Calculated properties

According to r2SCAN+rVV10, Rb2Mo3As3 in P-6m2 has a lightness (L*) of 72, a CIE a* of -1, a CIE b* of 1 and a CIELAB chroma C* of 2.
At the r2SCAN level, Sr2AuO2F in R-3m shows an electron effective mass for density of states calculations of 2.9 m_0, an effective density of states at the conduction band edge at 300 K of 1.2e+20 cm⁻³, a gap to the next-higher conduction band of 1.92 eV, a hole mass of 11 m_0, a hole density-of-states effective mass of 19 m_0 and an effective DOS N_v (T = 300 K) of 2.1e+21 cm⁻³.
At the r2SCAN shifted to the HSE06 gap level, Ac3ScRh2O9 in P-3m1 shows an optical absorption edge at 1 μm⁻¹ (direct transitions only) of 3.35 eV, a theoretical optical absorption onset relative to E_g of 0.38 eV, an optical absorption edge at 10 μm⁻¹ (direct transitions only) of 4.56 eV, a coefficient of direct absorption for 589 nm light of 0.00 per μm and a maximum theoretical PV efficiency for a 0.5-micrometer-thick absorber (direct absorption only) of 2.5 %.
According to r2SCAN, Sc4CoCu2 in Cmmm has a scandium 3d density of states at the Fermi energy per eV per scandium atom of 0.50, a cobalt 3d density of states at the Fermi energy per eV per cobalt atom of 0.17 and a copper 3d density of states at the Fermi energy per eV per copper atom of 0.076.
According to r2SCAN, Pd9Pt2Zn in P4/mmm has a formation energy per atom of -0.13 eV/atom.
According to r2SCAN, La4Ni3Sn in Pmm2 has a volume per atom of 25.1 Å^3/atom.
At the HSE06 level, BaCaSn2O6 in Pmn2_1 shows a theoretical minimum direct band gap of 3.36 eV, a theoretical E_gap with SO coupling of 3.35 eV and a theoretical min. direct gap (incl. SOC) of 3.36 eV.
At the r2SCAN level, Sr2Pd4Zn3Ge in P-4m2 shows a hyperbolic bandwidth of 0.00 eV and a mean imaginary part of the interband dielectric function from 800 to 2500 nm of 40.
At the r2SCAN level, Nb5AlSn2 in I4/mcm shows an elastic shear modulus of 81.4 GPa, a Young's modulus of 210 GPa, a negative ratio of transverse to axial strain of 0.29, a ρ of 8.19 g/cc, a modulus of hydrostatic compression of 166 GPa and an A^U of 0.25.
According to r2SCAN, SrWN3 in C2/m has a C44 of 73.3 GPa, a C55 of 53.4 GPa, a C66 of 58.8 GPa, a C15 of -0.8 GPa, a C25 of 17.5 GPa and a C35 of 1.9 GPa.
According to r2SCAN+rVV10, PdSBr2 in P-1 has an effective mass of electrons of 1.00 m_0.
At the r2SCAN level, D019 PuGa3 shows a volume per atom of 19.5 Å^3/atom.
At the r2SCAN level, EuIn2 in P6_3/mmc shows a wavelength of the dip in reflectivity of 420 nm and a dip reflectance of 56 %.
According to r2SCAN, ScFe6Ge6 in P6/mmm has an interband ε_2 at 3 eV of 17 and an interband ε_2 at 5 eV of 13.
At the r2SCAN level, Mg3PdAg in Cmcm shows a reflectance at 450 nm of 65 %, a reflectance at 550 nm of 65 %, a reflectance at 633 nm of 66 % and a reflectance at 650 nm of 69 %.
According to r2SCAN+rVV10 shifted to the HSE06 gap, C9H13N5S2 in P-1 has a RI (long-wavelength limit) of 1.90, an electronic part of the relative permittivity (ε_el) of 3.60, an index of refraction at 589 nm of 1.97, a Δn (long-wavelength limit) of 0.480, an optical birefringence at 589 nm of 0.566 and an Abbe number of 15.